{"compound": "ZrOsSi", "space_group": "No. 189", "method": "DFT (PBE)", "volume [Å³ per atom]": 16}